First-principles data

compound	space group	case	theory	Seebeck coefficient S at T = 900 K and doping concentration 1e+18 cm⁻³ [μV K⁻¹]	Seebeck coefficient S at T = 900 K and doping concentration 1e+19 cm⁻³ [μV K⁻¹]	Seebeck coefficient S at T = 900 K and doping concentration 1e+20 cm⁻³ [μV K⁻¹]	Seebeck coefficient S at T = 900 K and doping concentration 1e+21 cm⁻³ [μV K⁻¹]
PbBAsO5	P31	holes	r2SCAN+SOC	767	569	370	173